Within DFT (r2SCAN), FeMn4CoPt4 in Amm2, no. 38 is found to have a net spin moment of 2.15 μ_B/atom. Within r2SCAN+rVV10, Bi substituting for Mn in L10 MnPd in P4/mmm (1 in 16) is found to have a density of states N(E) averaged over approximately E_F ± 0.4 eV of 0.332 states/eV per atom, a spin polarization around the Fermi energy of 2.97 %, a cell spin magnetic moment of 4.084 μ_B and a largest on-site spin moment of 4.283 μ_B. Within DFT (r2SCAN), MgCu2In2S5 in Cm, no. 8 is found to have a computed direct gap E_g,dir of 0.447 eV. A Hg_Cd center (3-fold site) in NaCd4As3 in R-3m, no. 166 (site fraction 1/16) was studied in DFT (r2SCAN), where its density of states N(E) averaged over approximately E_F ± 0.4 eV equals 0.053 states/eV per atom. Within DFT (r2SCAN), a neutral Va_Nb center (3-fold site) in Nb2VWC3 in R3m, no. 160 (28 atoms per supercell) is found to have a density of states N(E) averaged over approximately E_F ± 0.4 eV of 0.486 states/eV per atom. Se substituting for I in a sheet of ZrS2I2 (1 in 12) was studied in HSE12, where its ionization potential equals 6.89 eV. Within EAM (force field), Fe3PtNi2 in Cmmm, no. 65 (remark: without LO-TO splitting) is found to have a highest phonon wavenumber at q = 0 (without LO–TO splitting) of 285 cm-1. A Co_Pt center in MnPtCu2 in P4/mmm, no. 123 (site fraction 1/8) was studied in DFT (r2SCAN), where its substitution energy equals 1.48 eV. Within BEEF-vdW, a S_As center (site 5 of 6) in Ga5BAs6 in P1, no. 1 (site fraction 1/24) (remark: doubtful: it includes the strain energy of another functional's geometry) is found to have a substitution energy of -0.30 eV. Within rVV10, Bi3SbS2Se4 in Pm is found to have a formation energy from the elements of -0.40 eV atom⁻¹. Within DFT (PBEsol), Bi substituting for Te (site 1 of 3) in a sheet of V2Te3 (5.56% Bi) is found to have a density of states N(E) averaged over approximately E_F ± 0.4 eV of 0.628 states/eV per atom. In the lab, PbO2 (Pbcn) shows a bulk modulus of 141 GPa (II). Within DFT (PBEsol), alpha-PbO2 in Pbcn is found to have a bulk modulus of 111 GPa. Ga2S2Te in C2/m was studied in HSE06+D3(BJ), where its computed band gap equals 0.00 eV. Y2Sc3GaN6 in C2/m was studied in hybrid DFT (HSE06), where its unit cell dimension a equals 14.18 Å, its b lattice parameter equals 3.258 Å, its lattice constant c equals 6.500 Å, its crystallographic density D_x equals 5.307 g/cc, its mean nearest-neighbour distance equals 2.221 Å and its cell angle beta (conventional cell) equals 103.5 deg. Within MACE-MPA-0 (machine-learned potential), Y4ZnC2Bi in P-6m2 is found to have a V/N of 22.3 A^3/atom. Within r2SCAN+SOC, the La3Bi7 (100) surface in Cmmm, no. 65 (9.7 Å thick) is found to have a work function of 3.93 eV.